* CaCd<sub>2</sub>Sb<sub>2</sub> in C2/m: PBEsol lattice constant a 8.024 Å, lattice constant b 4.645 Å, lattice constant c 7.489 Å, density 6.049 g/cm³, mean distance to the nearest neighbour 2.930 Å, mean distance from Cd to its 4 nearest neighbours 2.888 Å
* HfTi<sub>2</sub>Te<sub>6</sub> in P-31m, -1% (0001) biaxial strain: r2SCAN+D3(BJ) lattice constant a 6.602 Å, lattice constant c 6.654 Å, density 6.874 g/cm³, mean distance to the nearest neighbour 2.781 Å, shortest distance from Hf to its first shell of neighbours 2.840 Å, longest distance from Hf to its first shell of neighbours 2.840 Å
* B3N2P in I-4m2: r²SCAN lattice constant a 2.785 Å, lattice constant c 11.87 Å, density 3.300 g/cm³, mean distance to the nearest neighbour 1.676 Å, shortest distance from N to its first shell of neighbours 1.636 Å, longest distance from N to its first shell of neighbours 1.642 Å
* In2AlNAs2 in P3m1: r²SCAN lattice constant a 3.950 Å, lattice constant c 9.689 Å, density 5.332 g/cm³, mean distance to the nearest neighbour 2.270 Å
* In<sub>6</sub>P<sub>4</sub>SbAs in Cm: r²SCAN lattice constant a 22.21 Å, lattice constant b 4.276 Å, lattice constant c 7.410 Å, density 5.050 g/cm³, mean distance to the nearest neighbour 2.585 Å, β of the conventional cell 109.4 °
* Ti<sub>2</sub>Ta<sub>2</sub>Mo in P-1: r²SCAN lattice constant a 3.208 Å, lattice constant b 5.391 Å, lattice constant c 5.406 Å, density 10.78 g/cm³, mean distance to the nearest neighbour 2.705 Å, mean distance from Mo to its 8 nearest neighbours 2.708 Å
* YPdAuAg in F222: PBEsol lattice constant a 5.871 Å, lattice constant b 5.879 Å, lattice constant c 8.423 Å, density 11.43 g/cm³, mean distance to the nearest neighbour 2.936 Å, mean distance from Pd to its 12 nearest neighbours 2.951 Å
* BaMn<sub>2</sub>SbAs in I4mm: PBEsol (remark: not the ground state) lattice constant a 3.912 Å, lattice constant c 13.96 Å, density 6.902 g/cm³, mean distance to the nearest neighbour 2.606 Å
* YZnGa in P6<sub>3</sub>mc: r²SCAN lattice constant a 4.381 Å, lattice constant c 7.202 Å, density 6.215 g/cm³, mean distance to the nearest neighbour 2.705 Å, shortest distance from Y to its first shell of neighbours 2.960 Å, longest distance from Y to its first shell of neighbours 3.601 Å
* Ti<sub>4</sub>ZrN<sub>4</sub> in I4/m, -3% (001) biaxial strain: r²SCAN lattice constant a 6.668 Å, lattice constant c 4.316 Å, density 5.862 g/cm³, mean distance to the nearest neighbour 2.040 Å, shortest distance from Ti to its first shell of neighbours 2.022 Å, longest distance from Ti to its first shell of neighbours 2.158 Å
* HfTiS<sub>2</sub>Se<sub>2</sub> in C2/m: r2SCAN+rVV10 lattice constant a 13.49 Å, lattice constant b 3.591 Å, lattice constant c 6.219 Å, density 5.569 g/cm³, mean distance to the nearest neighbour 2.500 Å, β of the conventional cell 117.4 °
* Hf<sub>2</sub>GeN<sub>4</sub> in I-42d: r²SCAN lattice constant a 7.339 Å, lattice constant c 6.621 Å, density 9.046 g/cm³, mean distance to the nearest neighbour 1.916 Å, shortest distance from N to its first shell of neighbours 1.856 Å, longest distance from N to its first shell of neighbours 2.177 Å